First-principles data

Crystal	Symmetry	Functional	Calculated VBM–CBM gap [eV]
Ta3Ag	Cmmm	PBEsol	0.00